Computed values

ZB indium(III) phosphide, -1.5% strain along [110], no Poisson relaxation by PBE0 => theoretical Eg (direct) 2.028 eV [experimental value: unstrained InP (F-43m): band gap = 1.35 eV (300 K)]
WMo2Si6 (space group C222), -1.5% biaxial strain in the (010) plane by DFT-PBEsol => energy relative to the unstrained structure 10.28 meV atom⁻¹, mean in-plane normal stress in the tension-positive convention -8.346 GPa
defect chalcopyrite mercury indium selenide by DFT-PBE => effective mass of electrons 0.09 m₀
Hg4SeTe3 (space group R3m) by PET-OMAD-S (machine-learned potential) => Voigt–Reuss–Hill shear modulus 11.31 GPa, E_Hill 31.17 GPa, c11 62.50 GPa, c12 34.74 GPa, c13 30.30 GPa, c33 68.00 GPa
Hg3Sb (space group No. 47) by SCAN => cell volume per atom 25.6 Å³ per atom
AgHgH3 (space group Pm-3m) by PET-MAD-S 1.6 (machine-learned potential) => formation energy 0.74 eV per atom
ScInAlN3 (space group Imm2) by DFT-r2SCAN (remark: doubtful: it includes the strain energy of another functional's geometry) => formation energy -1.07 eV per atom
CaH12O6Br2 (space group No. 150), -1% uniaxial deformation along [0001] by DFT-PBEsol => theoretical Eg (direct) 4.104 eV